Computed values

trigonal ordered Cd₀.₅Zn₀.₅Te (P3m1), +3% (0001) biaxial strain, out-of-plane dimension fixed
functional: DFT-PBEsol
strain energy E_s: 15.92 meV atom⁻¹
average of the two in-plane principal stresses (tension taken as positive): 2.692 GPa

CsHSO4 (P21/c), -2.4% uniaxial strain along [100]
functional: SevenNet-0 (machine-learned potential)
strain energy E_s: 0.646 meV atom⁻¹
uniaxial normal stress (compression negative): -0.531 GPa

monoclinic ordered In₀.₇₅Ga₀.₂₅P₀.₅As₀.₅ (Cm), +1% [010] uniaxial strain
functional: DFT (r2SCAN)
strain energy E_s: 0.717 meV atom⁻¹
uniaxial normal stress (compression negative): 0.916 GPa

Ag5CuSn6 (P-3m1), -1% biaxial strain in the (0001) plane
functional: vdW-DF-cx
remark: doubtful
strain energy E_s: 1.789 meV atom⁻¹

rhombohedral ordered Hf₀.₇₅Ti₀.₂₅W₂ (R3m), +1.6% [0001] uniaxial strain
functional: PET-OMat-S (machine-learned potential)
strain energy E_s: 3.705 meV atom⁻¹
uniaxial normal stress (compression negative): 4.129 GPa

rhombohedral Bi₂Pd₄ZrCa (R3̄m), +1.5% (0001) biaxial strain, out-of-plane dimension fixed
functional: PET-MAD-S 1.6 (machine-learned potential)
strain energy E_s: 5.641 meV atom⁻¹
average of the two in-plane principal stresses (tension taken as positive): 2.883 GPa

orthorhombic BiSrO₂I (Cmcm), -1.5% uniaxial deformation along [100], cell otherwise fixed
functional: PET-OMAD-S (machine-learned potential)
strain energy E_s: 1.540 meV atom⁻¹
uniaxial normal stress (compression negative): -1.505 GPa

tetragonal perovskite BTO, -2% [001] uniaxial strain
functional: SevenNet-0 (machine-learned potential)
strain energy E_s: 0.893 meV atom⁻¹
uniaxial normal stress (compression negative): -1.076 GPa

Ge2Sb2Se2Te3 (Cm), +0.75% biaxial strain in the (100) plane
functional: SevenNet-l3i5 (machine-learned potential)
strain energy E_s: 0.804 meV atom⁻¹
average of the two in-plane principal stresses (tension taken as positive): 0.563 GPa

tetragonal PTO, +3% [110] uniaxial strain
functional: DFT (LDA)
strain energy E_s: 7.600 meV atom⁻¹
uniaxial normal stress (compression negative): 6.841 GPa

rutile SnO2 (P42/mnm), +1.5% biaxial strain in the (001) plane
functional: RPBE
strain energy E_s: 3.991 meV atom⁻¹
average of the two in-plane principal stresses (tension taken as positive): 3.472 GPa

rhombohedral ordered Cd₀.₅Zn₀.₅S (R3m), -3% (0001) biaxial strain, out-of-plane dimension fixed
functional: DFT-PBE
strain energy E_s: 19.52 meV atom⁻¹
average of the two in-plane principal stresses (tension taken as positive): -4.624 GPa

orthorhombic ordered SrHf₀.₅Ti₀.₅O₃ (Amm2), applied [001]–[100] shear of +1.5%
functional: DFT-PBEsol
strain energy E_s: 0.752 meV atom⁻¹
stress in shear: 1.237 GPa

tetragonal ordered In₀.₅Ga₀.₅N (P4̄m2), +1% (001) biaxial strain, out-of-plane dimension fixed
functional: GFN1-xTB (tight binding)
strain energy E_s: 1.782 meV atom⁻¹
average of the two in-plane principal stresses (tension taken as positive): 1.878 GPa

SnSb₂Te₄, nanosheet, both in-plane lattice constants changed by -1.5%
functional: DFT-PBEsol
strain energy E_s: 3.537 meV atom⁻¹
average in-plane stress σ_2D (+ tensile, − compressive): -1.683 N/m

tetragonal STO (I4/mcm), +1% [001] uniaxial strain
functional: rigid-ion Morse (force field)
remark: doubtful
strain energy E_s: 0.616 meV atom⁻¹
uniaxial normal stress (compression negative): 1.631 GPa

orthorhombic ordered In₀.₂₅Ga₀.₅Al₀.₂₅P (Amm2), -3% (100) biaxial strain, out-of-plane dimension fixed
functional: DFT-PBEsol
strain energy E_s: 25.28 meV atom⁻¹
average of the two in-plane principal stresses (tension taken as positive): -6.565 GPa

Cd4Hg2SeS5 (P3m1), +3% biaxial strain in the (11-20) plane
functional: Stillinger-Weber (force field)
strain energy E_s: 16.84 meV atom⁻¹
average of the two in-plane principal stresses (tension taken as positive): 3.449 GPa

orthorhombic B₅N₂P₃ (Imm2), (010) biaxial strain, ε = +3%
functional: DFT-PBEsol
strain energy E_s: 25.68 meV atom⁻¹
average of the two in-plane principal stresses (tension taken as positive): 14.46 GPa

monoclinic ordered InP₀.₅As₀.₅ (Pm), (001) biaxial strain, ε = +0.5%
functional: GFN1-xTB (tight binding)
strain energy E_s: 0.421 meV atom⁻¹
average of the two in-plane principal stresses (tension taken as positive): 0.487 GPa

rhombohedral Ni₂Co₂WSi₇ (R3m), +1% (0001) biaxial strain, out-of-plane dimension fixed
functional: SevenNet-l3i5 (machine-learned potential)
strain energy E_s: 2.872 meV atom⁻¹
average of the two in-plane principal stresses (tension taken as positive): 3.356 GPa

monoclinic ordered Mg₀.₂₅Cd₀.₂₅Zn₀.₅O (Cm), (001) biaxial strain, ε = +2%
functional: MACE-MPA-0 (machine-learned potential)
strain energy E_s: 4.259 meV atom⁻¹
average of the two in-plane principal stresses (tension taken as positive): 2.534 GPa

LiBSe2 (P3m1), -1.5% biaxial strain in the (0001) plane
functional: revPBE+D3(BJ)
strain energy E_s: 3.828 meV atom⁻¹
average of the two in-plane principal stresses (tension taken as positive): -2.418 GPa

NbW2MoSe8 (Pmm2), -2.25% biaxial strain in the (010) plane
functional: PBE+D3(BJ)
strain energy E_s: 15.03 meV atom⁻¹
average of the two in-plane principal stresses (tension taken as positive): -5.424 GPa